First-principles data

orthorhombic La$_2$IrB$_{10}$ (space group Pbam, No. 55) / r2SCAN meta-GGA / shear modulus G: 153 GPa / Young's modulus: 363 GPa / Poisson's ratio (μ): 0.19 / volumetric mass density: 6.78 g/cc / bulk modulus −V(∂P/∂V): 195 GPa / universal anisotropy index A^U: 0.33
orthorhombic K$_7$TaAs$_4$ (space group Pmn2$_1$, No. 31) / r²SCAN+rVV10 / nearest-neighbour Ta–As distance: 2.48 Å / nearest-neighbour K–As distance: 3.14 Å / K–K nearest-neighbor distance: 3.22 Å
NiPNO5 (space group Pmn21) / r²SCAN+U+rVV10 shifted to the HSE06 gap / refractive index n along [100] at λ = 589 nm: 1.66 / n (E ∥ b, λ = 589 nm): 1.98 / index of refraction for c-polarized light (589 nm): 1.94
monoclinic Pb$_3$SbCl$_3$ (space group P2$_1$/m, No. 11) / r²SCAN+rVV10 / principal EFG component V$_{zz}$ at the Sb site: -3.71 ×10²¹ V/m² / asymmetry parameter of the electric field gradient at Sb: 0.76 / size of the Sb NMR quadrupolar coupling C$_Q$: 48.7 MHz / highest nuclear quadrupole resonance frequency of antimony: 13.4 MHz
VO2Te (space group C2/m) / r²SCAN+U+rVV10 / interband imaginary permittivity ε″ at 3 eV: 2.8 / interband imaginary permittivity ε″ at 5 eV: 3.7
rhombohedral EuMoF$_6$ (space group R$\bar{3}$, No. 148) / r²SCAN+U / Eu magnetic moment: 6.10 μ_B / Mo magnetic moment: 1.61 μ_B
triclinic Hf$_2$ON$_2$ (space group P1, No. 1) / r2SCAN meta-GGA / nearest-neighbour Hf–N distance: 2.08 Å / nearest-neighbour Hf–O distance: 2.12 Å
monoclinic Mg$_3$Pd$_2$Zn$_4$ (space group C2/m, No. 12) / r2SCAN meta-GGA / spectral width of the indefinite-permittivity range: 0.00 eV / interband ε$_2$ averaged over 800–2500 nm: 40